Simulation summary

At the PBEsol + spin-orbit coupling level, La2Rh2Au (space group Cmmm) shows a plasma energy of 3.4 eV, a root mean square Fermi speed of 0.36 ×10⁶ m/s, a states of both spins at Fermi level of 0.73 per eV per atom, an electron phonon coupling lambda of 0.77, a transport electron phonon coupling of 0.66 and a phonon energy below which half of the transport coupling lies of 8.4 meV.

According to PBEsol + spin-orbit coupling, IrB (space group Cmcm) has a plasma energy of 3.4 eV, a root mean square Fermi speed of 0.66 ×10⁶ m/s, a states of both spins at Fermi level of 0.11 per eV per atom, an electron phonon coupling lambda of 0.15, a transport electron phonon coupling of 0.14 and a phonon energy below which half of the transport coupling lies of 13 meV.